DFT results

Mn₅P₂Te₂ [#164]
functional: r2SCAN
magnetic moment: 0.00 μB per atom

Ta3N4 [I4/mmm]
functional: r2SCAN
magnetic moment: 0.00 μB per atom

Au2SeS4 [P21/m]
functional: r2SCAN
magnetic moment: 0.00 μB per atom

Ga2GeTe4 [C2]
functional: r2SCAN+rVV10
magnetic moment: 0.00 μB per atom

Cs₃MgInSn₃ [#31]
functional: r2SCAN
magnetic moment: 0.00 μB per atom

SrCaO₂ [#227]
functional: r2SCAN
magnetic moment: 0.00 μB per atom

SrFe₂Si₂ [#139]
functional: PBEsol
magnetic moment: 0.00 μB per atom

CoGa₂Se₃ [#156]
functional: r2SCAN+rVV10
magnetic moment: 0.00 μB per atom